DFT results

Sr2FeNbO6 [#14] by r2SCAN+U => average partial charge on strontium by Bader partitioning 1.63 e, average partial charge on iron by Bader partitioning 1.95 e, average partial charge on niobium by Bader partitioning 2.83 e, average partial charge on oxygen by Bader partitioning -1.34 e
MgSb [#61] by r2SCAN+rVV10 => average partial charge on magnesium by Bader partitioning 1.53 e, average partial charge on antimony by Bader partitioning -1.53 e
damaraite (Pb3O2(OH)Cl) by r2SCAN+rVV10 => average partial charge on lead by Bader partitioning 1.30 e, average partial charge on oxygen by Bader partitioning -1.24 e, average partial charge on hydrogen by Bader partitioning 0.57 e, average partial charge on chlorine by Bader partitioning -0.77 e
Ag5Sb [#38] by DFT-r2SCAN => average partial charge on silver by Bader partitioning 0.00 e, average partial charge on antimony by Bader partitioning -0.01 e
Ca2TiO4 [#14] by DFT-r2SCAN => average partial charge on calcium by Bader partitioning 1.60 e, average partial charge on titanium by Bader partitioning 2.16 e, average partial charge on oxygen by Bader partitioning -1.34 e
CeSbN [#129] by DFT-r2SCAN => average partial charge on cerium by Bader partitioning 1.93 e, average partial charge on antimony by Bader partitioning -0.44 e, average partial charge on nitrogen by Bader partitioning -1.49 e
Sc8MgZr2 [#12] by DFT-r2SCAN => average partial charge on scandium by Bader partitioning 0.68 e, average partial charge on magnesium by Bader partitioning -0.92 e, average partial charge on zirconium by Bader partitioning -2.25 e
ScZrGa2 [#38] by DFT-r2SCAN => average partial charge on scandium by Bader partitioning 1.51 e, average partial charge on zirconium by Bader partitioning 1.33 e, average partial charge on gallium by Bader partitioning -1.42 e
Sr4Ca8Mg [#12] by DFT-r2SCAN => average partial charge on strontium by Bader partitioning 0.90 e, average partial charge on calcium by Bader partitioning -0.13 e, average partial charge on magnesium by Bader partitioning -2.55 e
SrPd2Bi2 [#129] by r2SCAN+rVV10 => average partial charge on strontium by Bader partitioning 1.44 e, average partial charge on palladium by Bader partitioning -0.67 e, average partial charge on bismuth by Bader partitioning -0.05 e
La3Al4 [#71] by DFT-r2SCAN => average partial charge on lanthanum by Bader partitioning 1.26 e, average partial charge on aluminum by Bader partitioning -0.95 e
La4PdSn3 [#25] by DFT-r2SCAN => average partial charge on lanthanum by Bader partitioning 1.35 e, average partial charge on palladium by Bader partitioning -1.45 e, average partial charge on tin by Bader partitioning -1.31 e